DFT (PBE) gives CuPt-ordered InGaSb2 (space group R3m) a bulk modulus of 40 GPa.

Tersoff (force field) gives GeSi3 (space group R3m) (-1.5% biaxial strain in the (0001) plane) an energy relative to the unstrained cell of 6.154 meV/atom and a mean in-plane stress, positive in tension of -3.241 GPa.